ωB97M-V//ωB97X-D3(BJ) gives gaseous SeF6 (name: selenium hexafluoride) an energy change of the cation on relaxation from the neutral geometry (cation consists of weakly bound fragments) of -1.25 eV and an energy change on structural relaxation of the anion after vertical electron attachment of -1.59 eV.

ωB97M-V//ωB97X-D3(BJ) gives gaseous Zr(OMe)3(SMe) (name: (methanethiolato)trimethoxozirconium) a ΔE for cation relaxation from the neutral equilibrium structure of -0.50 eV.

ωB97M-V//ωB97X-D3(BJ) predicts that gaseous RhF(NH2) (name: amidofluororhodium) (remark: a ground state's spin is unsure; spin-contaminated) has a ΔE for cation relaxation from the neutral equilibrium structure of -0.20 eV.

ωB97M-V//ωB97X-D3(BJ) gives gaseous SiHCl (name: chlorosilylene) a ΔE for cation relaxation from the neutral equilibrium structure of -0.32 eV and an energy change on structural relaxation of the anion after vertical electron attachment of -0.16 eV.

ωB97M-V//ωB97X-D3(BJ) gives gaseous GaH(OH2) (name: aquahydridogallium) a ΔE for cation relaxation from the neutral equilibrium structure of -0.36 eV.

ωB97M-V//ωB97X-D3(BJ) gives gaseous CH3 (name: methyl radical) a ΔE for cation relaxation from the neutral equilibrium structure of 0.00 eV.

ωB97M-V//ωB97X-D3(BJ) gives gaseous Ir(C2H4)(CO) (name: carbonyl(ethylene)iridium) a ΔE for cation relaxation from the neutral equilibrium structure of -0.46 eV and an energy change on structural relaxation of the anion after vertical electron attachment of -0.55 eV.

ωB97M-V//ωB97X-D3(BJ) predicts that gaseous BMe2(NHMe) (name: dimethyl(methylamino)borane) has a ΔE for cation relaxation from the neutral equilibrium structure of -0.48 eV.

ωB97M-V//ωB97X-D3(BJ) gives gaseous CHFClI (name: chlorofluoroiodomethane) a ΔE for cation relaxation from the neutral equilibrium structure of -0.21 eV.

ωB97M-V//ωB97X-D3(BJ) gives gaseous OsOF4 (name: tetrafluorooxoosmium) a ΔE for cation relaxation from the neutral equilibrium structure of -0.34 eV and an energy change on structural relaxation of the anion after vertical electron attachment of -0.95 eV.

ωB97M-V//ωB97X-D3(BJ) gives gaseous PtF3 (name: platinum trifluoride) (remark: a ground state's spin is unsure) a ΔE for cation relaxation from the neutral equilibrium structure of -0.34 eV.

ωB97M-V//ωB97X-D3(BJ) gives gaseous YBr2(NH2) (name: amidodibromoyttrium) a ΔE for cation relaxation from the neutral equilibrium structure of -0.81 eV and an energy change on structural relaxation of the anion after vertical electron attachment of -0.11 eV.

ωB97M-V//ωB97X-D3(BJ) gives gaseous RhF(CO)2 (name: dicarbonylfluororhodium) a ΔE for cation relaxation from the neutral equilibrium structure of -0.31 eV and an energy change on structural relaxation of the anion after vertical electron attachment of -0.41 eV.

ωB97M-V//ωB97X-D3(BJ) predicts that gaseous SnMe3(Me-amd) (name: (N,N'-dimethylacetamidinato)trimethyltin) has a ΔE for cation relaxation from the neutral equilibrium structure of -0.35 eV.

ωB97M-V//ωB97X-D3(BJ) gives gaseous RuF(CO)2 (name: dicarbonylfluororuthenium) (remark: a ground state's spin is unsure) a ΔE for cation relaxation from the neutral equilibrium structure of -0.82 eV.

ωB97M-V//ωB97X-D3(BJ) predicts that gaseous Si(nPr)Cl3 (name: trichloro(propyl)silane) has a ΔE for cation relaxation from the neutral equilibrium structure of -0.85 eV.

ωB97M-V//ωB97X-D3(BJ) predicts that gaseous AlCl2(NSi2H6) (name: dichloro(disilylamido)aluminium) has a ΔE for cation relaxation from the neutral equilibrium structure of -0.61 eV.

ωB97M-V//ωB97X-D3(BJ) gives gaseous Ti(NMe2)2(OH) (name: bis(dimethylamido)(hydroxo)titanium) a ΔE for cation relaxation from the neutral equilibrium structure of -0.28 eV.

ωB97M-V//ωB97X-D3(BJ) predicts that gaseous Si(OH)(OMe)2 (name: hydroxodimethoxosilicon) has a ΔE for cation relaxation from the neutral equilibrium structure of -1.60 eV and an energy change on structural relaxation of the anion after vertical electron attachment of -0.84 eV.

ωB97M-V//ωB97X-D3(BJ) predicts that gaseous [LiH]2 (name: lithium hydride dimer) has a ΔE for cation relaxation from the neutral equilibrium structure of -1.18 eV.

ωB97M-V//ωB97X-D3(BJ) gives gaseous In(NCO) (name: (isocyanato)indium) a ΔE for cation relaxation from the neutral equilibrium structure of -0.31 eV and an energy change on structural relaxation of the anion after vertical electron attachment of -0.11 eV.

ωB97M-V//ωB97X-D3(BJ) predicts that gaseous InH2(tBu) (name: (tert-butyl)dihydridoindium) has a ΔE for cation relaxation from the neutral equilibrium structure of -0.99 eV and an energy change on structural relaxation of the anion after vertical electron attachment of -0.38 eV.

ωB97M-V//ωB97X-D3(BJ) gives gaseous SbH2(SiH3) (name: dihydrido(silyl)antimony) a ΔE for cation relaxation from the neutral equilibrium structure of -0.71 eV.

ωB97M-V//ωB97X-D3(BJ) gives gaseous Si(tBu)Cl2 (name: (tert-butyl)dichlorosilicon) a ΔE for cation relaxation from the neutral equilibrium structure of -1.06 eV and an energy change on structural relaxation of the anion after vertical electron attachment of -0.87 eV.